Computed values

With rMS-RPBEl, we obtain for the (100) surface of tetragonal La2NTe [P4/nmm] (thickness t = 9.4 Å) (remark: doubtful: it includes the strain energy of another functional's geometry) a γ_surf of 0.53 J m⁻².

With r2SCAN+SOC, we obtain for the (100) surface of TiBi2 [Fddd] (4.3 Å film) (remark: doubtful) a density of states N(E) averaged over approximately E_F ± 0.2 eV of 0.730 states/eV per atom.

With r2SCAN+D3(BJ), we obtain for a two-dimensional crystal of monoclinic BiSb2GaTe6 [Cm] (2 layers thick) a conduction band minimum below the vacuum level of 4.41 eV.

Calculations on a substitutional hafnium impurity at the niobium site (Hf(Nb)) (next to 1 C and 5 N) in tetragonal ZrNbCN [P4mm] (25% Hf doping) with DFT-r2SCAN yield a unit-cell parameter a of 3.223 angstrom, a unit-cell parameter c of 18.29 angstrom, an average distance from the impurity site to the 6 nearest atoms of 2.274 angstrom and a lattice volume change on a per-atom basis of 0.992 %.